DFT results

* clean adatom-bearing Si(111)-2×2, band of the antisymmetric Si-H stretch of SiH3 bonded to Si (2 modes per cell) at the reacting site after the step SiH4(g) → SiH3* + H* (at an adatom and the nearest rest atom (bare Si and bare Si)), slab model with a cell area of 1.5 nm²: r2SCAN+rVV10 (remark: not checked against measurements; the product may have lower forms) infrared intensity (per cell, field normal to the surface) 0.1 km/mol
* short-circuited Fe/BaTiO₃/Fe heterostructure (tetragonal P4mm film, all layers (001)-oriented), 16 cation planes thick, ending in TiO2 below and BaO above, bcc Fe strained to fit the film, abrupt single-domain model, polarized away from the top interface, reached by spontaneous reversal from the opposite polarity: LDA on r2SCAN+rVV10 geometries (remark: not checked against measurements; carriers spilled into the film in r2SCAN+rVV10, so barriers and fields reflect a pinned band edge, not the interface) out-of-plane electric field in the film (negative if it opposes the polarization) -0.1 MV/cm
* wurtzite ZnO doped with In (8.33% of cation sites), charge-compensated by cation vacancies (4.17% of cation sites), σ = 0, Zn₄₂In₄O₄₈ SQS (one configuration), homogeneous P reversal, wurtzite → h-BN-like → inverted wurtzite: DFT (LDA) (remark: the same calculation in r2SCAN+rVV10 missed its lab check; real films switch at far lower fields) intrinsic coercive field from the path's steepest slope (forward) 13.5 MV/cm, intrinsic coercive field from the path's steepest slope (backward) 13.8 MV/cm
* polar orthorhombic (Pca21) HfO₂ with Gd on 6.25% of the cation sites and F on 3.12% of the anion sites, σ = 0, Hf₃₀Gd₂O₆₂F₂ SQS (one configuration), homogeneous P reversal through P4_2/nmc: DFT-PBEsol (remark: the same calculation in r2SCAN+rVV10 missed its lab check; the tetragonal structure is distorted; real films switch at far lower fields) intrinsic coercive field from the path's steepest slope (forward) 16.7 MV/cm, intrinsic coercive field from the path's steepest slope (backward) 16.0 MV/cm